First-principles data

compound; space group; theory; remark; result
Ni4Dy2H; Imm2; DFT (r2SCAN); 4f levels left out; calculated band gap E_g 0.0 eV
N2OC2F33P5; Cm; r2SCAN+rVV10; -; E_f -2.4 eV atom⁻¹
Nb4LaKO12; Pmn21; hybrid DFT (HSE06); -; calculated direct band gap 4.20 eV
(131) Pt4Si surface; Cmmm; DFT-LDA; -; surface formation energy 1.9 J m-2
Ru8Sc10Ba3; Cmcm; DFT (r2SCAN); -; "crystallographic density D_x 5.22 g/cc; formation energy with respect to competing phases 22 meV/atom; E_coh per atom 5.07 eV atom⁻¹; Fermi-level density of states 0.67 per eV per atom"
N3H12MgZn4Ga2F15; C2; HSEsol; -; E_f -1.8 eV atom⁻¹
Ga7Ti8SbO28; P1; hybrid DFT (HSE06); -; crystallographic density D_x 4.22 g/cc
MoLaN3; R-3c; DFT (r2SCAN); -; magnetic moment 0.0 μB per atom
(001) CuIr3Sc4Ba surface; P4/nmm; DFT (r2SCAN); -; WF 2.3 eV
(001) orthorhombic copper germanate surface; Pmma; r2SCAN+U+rVV10; -; ionization potential 7.6 eV
Al4Ge3O12; C2/c; HSE06 with spin-orbit coupling where it matters, at 300 K; -; m*_DOS,e (HSE06) 0.41 m0
indium(I) tetrafluoroborate; Pnma; hybrid DFT (HSE06); -; "calculated direct band gap 5.29 eV; calculated E_g (with SOC) 5.24 eV"